Calculated properties

We ran r2SCAN on the potassium platinum phosphide KPt₂P₂ in I4/mmm, no. 139 and found that its hyperbolic window width ΔE is 1.03 eV, its chroma √(a*² + b*²) is 12, its lightness L* is 59, its a* value is 5, its CIELAB yellow-blue coordinate b* is -11 and its minimum ħω_p over polarizations is 1.07 eV.
We ran phonons alone in r2SCAN, at 300 K on the calcium yttrium arsenide Ca₂YAs₂ in R-3m, no. 166 and found that its mean free path of conduction electrons at 300 K with the r2SCAN meta-GGA is 12.2 nm.
When CuZn2GaS4 in I-42m (temperature: 300) is calculated with r2SCAN, the 4-phonon to total scattering rate ratio for heat-carrying modes (phonon BTE, r2SCAN, 300 K) is 15 % and the phonon mean free path at which the normalized cumulative κ_L reaches 0.5 (BTE with r2SCAN, T = 300 K) is 307.3 nm.
When BaAgTeBr in P4/nmm (temperature: 300, bands: hse06, carriers: electrons, doping: 19) is calculated with perturbation theory (r2SCAN), the ε_∞ (AMSET input) is 6.4.
When the sodium tantalum oxide Na₂Ta₂O₅ in P4₂/mmc, no. 131 is calculated with r2SCAN, the ΔE_f is -2.5 eV per atom.
We ran PBE on the lanthanum nitride LaN₃ in C2/m, no. 12 and found that its theoretical density is 5.17 g/cm^3, its signed distance to the hull of all other phases (positive above) is 122 meV/atom, its E_coh is 5.54 eV per atom and its DOS at E_F is 0.45 per eV per atom.
When IrO2 in P42/mnm is calculated with vdW-DF3-opt2, the ΔE_f is -1.0 eV per atom. Measurements on IrO2 (P42/mnm) find a formation enthalpy of -242 kJ/mol.
We ran r2SCAN+D3 on Li3NbS4 in P-43m and found that its net magnetic moment μ is 0.0 μB/atom.
We ran r2SCAN with independent particles and HSE06's gap, where absorption reaches 1 per μm on the barium hafnium titanium oxide Ba₂HfTiO₆ in Fm-3m, no. 225 and found that its E(α = 1 μm⁻¹) is 4.14 eV.
When the lead indium niobium oxide Pb₂InNbO₆ in Imm2, no. 44 is calculated with HSE06, the computed direct band gap is 4.11 eV and the theoretical density is 8.35 g/cm^3.
We ran r2SCAN on the platinum tin germanide Pt₅SnGe in P4/mmm, no. 123 and found that its theoretical density is 16.91 g/cm^3, its signed distance to the hull of all other phases (positive above) is -15 meV/atom, its E_coh is 5.50 eV per atom and its DOS at E_F is 0.12 per eV per atom.
When Ba₃GeTe in Pnma, no. 62 (temperature: 300) is calculated with Boltzmann equation in PET-MAD, on a structure that the potential relaxed and DFT didn't, the ratio of coherences' conductivity κ_C to total lattice thermal conductivity at 300 K (Boltzmann equation, machine-learned force field) is 21 %, the 4ph share of the total scattering rate of heat-carrying phonons at 300 K (phonon BTE with an ML potential) is 7 % and the Λ_50 at 300 K (phonon BTE, MLIP) is 8.3 nm.
We ran PBEsol, from the optical spectrum on PtGaAl in F-43m (wavelength: 633, thickness: 10) and found that its free-carrier plasma energy is 8.17 eV.
When intermetallic Sc₂Rh₂IrZn in P-3m1, no. 164 is calculated with r2SCAN, the net magnetic moment μ is 0.0 μB/atom.
When intermetallic BaCd₅Zn₂ in Immm, no. 71 is calculated with r2SCAN, from the optical spectrum, the free-carrier plasma energy is 5.32 eV.
We ran PBEsol on SrOs2P2 in I4/mmm and found that its ξ_0 (clean limit) is 919 nm, its twice the first moment of the Eliashberg function α²F(ω) is 181 meV², its defect-free London length λ_L is 64 nm and its logarithmic average phonon frequency ω_log is 11.1 meV.